First-principles data

DFT (r2SCAN) predicts that the (11-20) surface plane of Sc2ZrN2 (scandium zirconium nitride) in No. 166 (6.4 Å thick) has a mean nearest-neighbour (NN) spacing of 2.109 Å, a slab thickness d between the centres of the outermost atoms of 4.881 Å and a shortest interatomic distance d_min of 2.012 Å.
r2SCAN+D3(BJ) predicts that a 2D slab of CNb2SSe in No. 156 (3-layer-thick film) has a mean nearest-neighbour (NN) spacing of 2.361 Å, a z_max − z_min of the atomic positions of 23.36 Å and a mean spacing of neighbouring layers of 8.798 Å.
DFT (r2SCAN) predicts that the (100) surface plane of C3NbSi2 in No. 44 (9.4 Å thick) has a mean nearest-neighbour (NN) spacing of 1.884 Å, a slab thickness d between the centres of the outermost atoms of 7.968 Å and a shortest interatomic distance d_min of 1.806 Å.
DFT (r2SCAN) predicts that the (10-11) surface plane of Au3In3Sn intermetallic in No. 148 (13.1 Å thick) has a mean nearest-neighbour (NN) spacing of 2.766 Å, a slab thickness d between the centres of the outermost atoms of 11.81 Å and a shortest interatomic distance d_min of 2.730 Å.